Simulation summary

Q: What does GGA-PBEsol give for orthorhombic tridymite (SiO₂) (space group C222₁, No. 20) (+4.5% [010] uniaxial strain, lateral dimensions fixed)?
A: The wavenumber of the lowest-lying optical phonon at the Brillouin zone centre (negative if imaginary) is 55.20 cm^-1, the mean clamped-ion dielectric constant is 2.172 and the long-wavelength refractive index n_∞ averaged over polarisation directions is 1.474.
In the lab, unstrained SiO2 (quartz, P3121) shows a refractive index of 1.553 (at 589.3 nm, 293 K). In the lab, unstrained SiO2 (α-quartz, P3121) shows an electronic permittivity of 2.4.

Task: estimate the GGA-PBE result for ordered Zn₀.₅Hg₀.₅S (space group P4̄m2, No. 115) (+1.5% strain applied along the [100] axis).
Answer: wavenumber of the lowest-lying optical phonon at the Brillouin zone centre (negative if imaginary) 32.42 cm^-1

Q: What does revPBE give for hexagonal close-packed Li?
A: The wavenumber of the lowest-lying optical phonon at the Brillouin zone centre (negative if imaginary) is 136.8 cm^-1.

Task: estimate the GGA-PBEsol result for stannite-type Cu₂HgSiTe₄ ((001) biaxial strain, ε = -2.4%).
Answer: wavenumber of the lowest-lying optical phonon at the Brillouin zone centre (negative if imaginary) 34.73 cm^-1

Task: estimate the SevenNet-l3i5 (machine-learned potential) result for ZrN (space group P6₃/mmc, No. 194) (-1% strain applied along the [0001] axis).
Answer: wavenumber of the lowest-lying optical phonon at the Brillouin zone centre (negative if imaginary) 173.2 cm^-1

Task: estimate the PET-OMat-S (machine-learned potential) result for NbMo₃Si₃Ge (space group Pm, No. 6).
Answer: wavenumber of the lowest-lying optical phonon at the Brillouin zone centre (negative if imaginary) 99.44 cm^-1

Task: estimate the rev-vdW-DF2 result for MoSSe (space group P6₃mc, No. 186) ((0001) biaxial strain, ε = +1.6%).
Answer: wavenumber of the lowest-lying optical phonon at the Brillouin zone centre (negative if imaginary) 27.56 cm^-1

Task: estimate the SevenNet-l3i5 (machine-learned potential) result for ordered In₀.₅Ga₀.₅Sb (space group P3m1, No. 156).
Answer: wavenumber of the lowest-lying optical phonon at the Brillouin zone centre (negative if imaginary) 35.51 cm^-1